| Formula | Symmetry | Case | Method | Remark | Result |
|---|---|---|---|---|---|
| Ge-substituted InN (P63mc, In-site dopant fraction 2.78%, dopant density 8.9×10²⁰ cm⁻³) | - | periodic dopants in charge state q = 0, undoped lattice parameters from r2SCAN, w/o SOC | TASK on r2SCAN geometries | not checked against measurements | penetration of the Fermi level into the conduction band of the impurity-free host with as many electrons in a uniform positive background 1.546 eV |
| diamond(111), with one H on each top C atom, after replacing 9.1 H per nm² by F | - | cell area 0.88 nm² | rev-vdW-DF2//r2SCAN+rVV10 | r2SCAN+rVV10 missed its lab check on level shifts | vacuum-level shift ΔE_vac from the unmodified surface, with the slab-interior potential as reference 2.48 eV |
| amorphous SiO2 with an areal fluorine density of 4.1 atoms/nm² | - | etch step (*O)2SiF2 + HF(g) + H2O(g) → (*O)SiF3 + *OH + H2O(g) (HF breaking the Si-O back bond, with H2O as the proton's relay; once the site has reacted with 1 HF), at the Si atom initially bonded to two F (1.56, 1.57 Å) and two O (1.60, 1.60 Å), 1.60 Å bond cleaved, 1.45 nm² surface cell | RPBE//r2SCAN+rVV10 | r2SCAN+rVV10 missed its lab check on barriers; a barrierless path may exist; a higher saddle may lie on the way; one patch of a glass that a learned potential made; one site of one small amorphous model; the saddle covers only a later part of the step; the saddle covers only part of the step; the surface is metastable, as it has a lower form | reverse barrier height measured from the adsorbed product state 0.79 eV |
| transition state for diffusion of O into the Si-terminated C49-TiSi2(021) surface | - | axes a < c < b, the most weakly bound atom of an adsorbed layer of 9.8 O atoms/nm² (8 per cell), with the others left on the surface, between its most stable site up to 2.37 Å deep and that 2.37 to 4.73 Å deep | rev-vdW-DF2 | the real surface would probably be partly covered by its own adatoms; the layer reconstructs the surface, and other reconstructions may be lower; a whole plane shifted sideways, so it may depend on the slab's size | lower transverse-mode frequency of oxygen in the rigid-lattice approximation 358 cm⁻¹; higher of the two O vibrational frequencies perpendicular to the path (host atoms fixed) 607 cm⁻¹ |
| In-Ga-O in the amorphous phase (In:Ga at. ratio 1:5) | - | O atom (bonded to 1 In and 2 Ga; 2.96 Å from the defect) at interstitial H (charge -1; as a hydroxyl; nearest metals Ga at 2.2 Å, Ga at 2.3 Å, In at 2.7 Å, Ga at 3.3 Å and Ga at 3.6 Å) | DFT (r2SCAN) | not checked against measurements; a learned potential made the glass; the structure isn't a minimum in HSE06; it may ionize in a larger cell; metals trap two of the electrons, and in HSE06 such forms are almost never as stable as charge +1; without the cell's charged background, about 0.2 eV higher per unit of positive charge; with the core hole its sign may differ | O 1s binding energy shift in the initial-state approximation, relative to the O mean in the pristine film -0.04 eV; initial-state O 1s core-level binding energy shift relative to the same atom in the defect-free structure 0.01 eV |
| In-Zn-O in the amorphous phase (In:Zn at. ratio 1:2) | - | Zn atom (bonded to 4 O; 3.72 Å from the defect) at an O vacancy with two H 4.3 Å away (charge 0; as two H on metals; the missing O was bonded to 4 In; the metals nearest to the vacant site are In at 2.2 Å, In at 2.7 Å, In at 2.7 Å, In at 2.9 Å and Zn at 3.0 Å) | HSE06 on r2SCAN geometries | such values missed their lab check; a learned potential made the glass; includes a lasting rearrangement of the glass | electric quadrupole interaction constant C_Q(⁶⁷Zn) 11.6 MHz |
| In-Zn-O in the amorphous phase (In:Zn at. ratio 5:1) | - | O atom (bonded to 4 In; 2.78 Å from the defect) at an O vacancy holding one H (charge +1; as H on metal; the missing O was bonded to 3 In and 1 Zn; nearest metals In at 2.1 Å, In at 2.2 Å, In at 2.6 Å, Zn at 3.3 Å and In at 3.4 Å) | LAK on r2SCAN geometries | such values missed their lab check; a learned potential made the glass | nuclear quadrupole coupling constant C_Q of ¹⁷O -2.34 MHz |
| clean AlN(10-10) | - | ordered monolayer of the amine C12H27N (R-NH2 → RNH2*, R = dodecyl), coverage 4.32 molecules nm⁻², 2 per surface cell | rev-vdW-DF2 | protons moved, so the layer isn't quite the equation's product | total number of gauche linkages in the tails 0 per cell; average number of molecule–surface bonds 1 per molecule; average distance from the adsorbate's N to the surface Al atoms it is bonded to 1.85 Å |
| NF3 on GaN(0001) terminated by a 3:1 mix of OH and H2O on the top Ga atoms | - | associative (non-dissociative) adsorption at 0.95 nm⁻² | r2SCAN+rVV10 | the slab has an unscreened polarization field; the surface is metastable, as it has a lower form; at best metastable, as a reacted form is lower in r2SCAN+rVV10 | adsorption-induced deformation energy of the surface 0.00 eV; adsorbate preparation energy 0.00 eV; E_int between the deformed adsorbate and surface -0.23 eV; nonlocal dispersion contribution to the adsorption energy -0.14 eV; change in zero-point energy upon adsorption 0.02 eV; maximum adsorbate vibrational wavenumber (harmonic approximation) 1050 cm⁻¹ |
| monoclinic (P21/c) HfO2 with Al on 6.25% of the cation sites, Gd on 6.25% of the cation sites and compensating vacancies on 3.12% of the O sites | - | stress-free, one quasi-random Hf28Al2Gd2O62 cell | DFT (r2SCAN) | not checked against measurements; the polar phase is strongly distorted | total energy relative to the ferroelectric orthorhombic phase (Pca21) -44.4 meV per formula unit |
| wet-etch step in which OH⁻ breaks the Ge-Ge bond of GeH-Ge at a corner of a ten-atom germanium cluster terminated by H (cluster model of the (111) Ge face), in aqueous solution | - | 3 additional explicit water molecules, 1 M etchant, direct pathway without adduct formation | LC-ωPBE-D3(BJ)/SMD//B3LYP-D4 | this method missed its lab check; the change with temperature is unreliable; ωB97M-V's barriers for Ge and SiGe are far above those from measured etch rates | log10 of the per-bond transition state theory rate in s⁻¹ at 80 °C in 1 M etchant -9.4 |
| InGaZnO4 (amorphous, low density, 5.53 g/cm³) | - | O atom (neighbours Zn at 1.87 Å (which has 3 O), Zn at 1.90 Å (4 O), In at 2.07 Å (4 O)), no defects, quench #8, broadening = 1 eV, energy calibrated to expt. ZnO peak | LAK with a full core hole on r2SCAN geometries | such values missed their lab check; a learned potential made the glass | oxygen K-edge XAS onset (0.25 Mb cross-section threshold) 531.23 eV; absorption-weighted mean photon energy ⟨E⟩ at the O K edge from 528 to 548 eV 538.62 eV; O K-edge XAS peak position (1st of 4 peaks) 533.6 eV; O K-edge absorption peak energy (2nd of 4 peaks) 536.2 eV; O K-edge XAS peak energy E_peak (3rd of 4) 540.1 eV; O K-edge XAS peak position (4th of 4 peaks) 546.6 eV |
| diffusion of the pair of substitutional Ta and a vacancy on Al sites along the Σ5 (310)[001] symmetric tilt grain boundary in CsCl-type IrAl | - | - | DFT-PBEsol | not checked against measurements | ΔEm ([001]) 3.01 eV; ΔEm ([1-30]) 5.35 eV; minimum migration barrier over directions, relative to the bulk value -1.20 eV; migration barrier in the easiest direction minus the bulk's, plus the segregation energy -2.42 eV |
| tantalum disilicide | P6_222 | bismuth diffusion by exchange with a vacancy, substituting for Si, as a complex with a vacant Si site | optB86b-vdW on r2SCAN geometries | the same calculation in r2SCAN missed its lab check | diffusion activation energy at constant vacancy concentration 0.48 eV |
| sapphire (aluminium oxide) | - | (Ga(Al)–La(Al)) defect complex, charge +1, spin 1/2, about C1 symmetry, nucleus: Ga with 5 O at 1.82 to 2.12 Å, part of the defect, 2.36 Å from the atom with the most spin | DD-PBE0 on HSE06 geometries | - | ⁶⁹Ga nuclear quadrupole coupling eQV_zz/h 28.0 MHz; net spin within the atom's Voronoi cell -0.007 electrons |
| aqueous cleavage of the Si-C bond of Si(OH)2F-CH2SiH3 (a cluster model of SiC or SiCO) by water (helped by ethylenediamine) | - | 3 additional explicit water molecules, 1 M etchant, associative mechanism | PBE0-D3(BJ)/SMD//B3LYP-D4 | this method missed its lab check | ΔG of the reactant complex vs. separated reactants (25 °C) -6.7 kJ mol⁻¹; Gibbs energy change at 25 °C on going from the separated reactants to transition state 1 (Si-O formation accompanied by 2 H transfers) 36.6 kJ mol⁻¹; relative Gibbs energy of the intermediate adduct (25 °C, separated reactants taken as zero) 29.9 kJ mol⁻¹; ΔG(25 °C) for separated reactants → TS2 (2 H transfers accompanying Si–C cleavage) 112.6 kJ mol⁻¹; ΔG of the product complex vs. separated reactants (25 °C) -82.8 kJ mol⁻¹ |
| bare IrO2(110) | - | etch step *Ir + *OH + HF(g) → *Ir-F + H2O(g) (HF turning OH into H2O; once the site has reacted with 1 HF), 1.20 nm² cell | r2SCAN+rVV10 | not checked against measurements; other bonds change too; the saddle covers only part of the step | Ea,rev (from the adsorbed products) 0.12 eV |
| O-substituted AlP (F-43m, 1.56% O occupancy on the P site, 3.8×10²⁰ cm⁻³) | - | periodic dopant array, charge state q = 0, cell fixed to the undoped r2SCAN lattice, local symmetry 3m, no SOC | DFT (r2SCAN) | not checked against measurements | O character at the bottom of the conduction band 1.2 %; spin splitting at the bottom of the conduction band (E_minority − E_majority) -0.068 eV |
| AlSb (F-43m) with a substitutional magnesium concentration of 1.1×10²¹ cm⁻³ (6.25% of the aluminum sublattice) | - | neutral dopants in a periodic supercell, lattice constants fixed at the undoped r2SCAN+rVV10 values, without SOC | LAK on r2SCAN geometries | not checked against measurements | ratio of doped to pristine band group velocity at the Fermi level, with supercell folding corrected for 0.94; Bloch spectral weight of the unfolded band at the Fermi level EF 82 %; contribution of magnesium orbitals to the band on the Fermi surface (FS) 1.2 %; wavefunction weight of the undoped band on the replaced atom at kF 1.0 % |
| hexagonal lanthanum(III) oxide | - | (Al(La)–N(O)) defect complex, net charge +2, electron spin 1/2, host O site with 4 bonds to La averaging 2.39 Å, symmetry close to C1 | hybrid DFT (HSE06) | - | total spin population on the Al atoms 0.01 electrons; total spin population on the La atoms 0.01 electrons; total spin population on the N atoms 0.68 electrons; total spin population on the O atoms 0.30 electrons |
| diffusion of subsurface H toward the Co/Si-terminated CoSi(100) surface | - | 1.3 H atoms/nm², from the lowest-energy site at a depth of 2.15–4.3 Å to the lowest-energy site within 2.15 Å below the surface | r2SCAN+rVV10 on rescaled rev-vdW-DF2 geometries | not checked against measurements; the slab may have a lower magnetic state; not the effective barrier, as the route passes a lower minimum that would trap the atom | energy of the saddle point relative to the starting site, without zero-point energy 0.35 eV |
| the reaction SiH3N(CH3)2* → SiH2N(CH3)2* + H* on Ru/Si-terminated CsCl-type RuSi(110) precovered with 7.2 Cl per nm² | - | 0.97 nm² cell | RPBE//rev-vdW-DF2 | the barrier may be too high, as the path starts above the reactants' lowest state; the surface itself rearranges; the layer rearranges into a higher form than its reference, and a lower one may exist | apparent activation energy relative to the gas-phase reactant 0.85 eV; transition-state energy relative to that on the clean surface, both referenced to the gas phase 1.57 eV |
| rutile GeO2 | P42/mnm | Os on Ge's site, charge +1, spin 3/2, about D2h symmetry, nucleus: Os with 6 O at 1.93 to 1.94 Å, part of the defect and with the most spin | hybrid DFT (HSE06) | transition-metal guests' couplings missed their lab check; the ground state is unsure; much of the isotropic part may be the PAW potential's error; the PAW potential made test molecules' isotropic parts too large; the orbital term is left out, and may be large; the isotropic part lacks core polarization; in a test radical the isotropic part was over 25% off the all-electron value | smallest-magnitude principal Os-189 HFCC -285 MHz; principal Os-189 HFCC of intermediate magnitude -294 MHz; largest-magnitude principal value of A(¹⁸⁹Os) -295 MHz |
| Ge(100)-p(2×2) (clean, buckled dimers) | - | Br atom (bonded to Ge of the surface; one of 2 alike) of reacted Br2 (split into 2 × Br (on Ge)), areal coverage of 0.78 per square nanometer | r2SCAN ΔSCF on r2SCAN+rVV10 geometries | not checked against measurements; other products may be lower | ΔBE(Br 3d5/2) vs. Br bonded to Br in Br2(g) -4.09 eV; ΔBE_initial(Br 3d5/2) vs Br bonded to Br in gas-phase Br2 -1.59 eV; final-state term of the Br 3d5/2 CLS (ref. Br bound to Br in gas-phase Br2) -2.50 eV |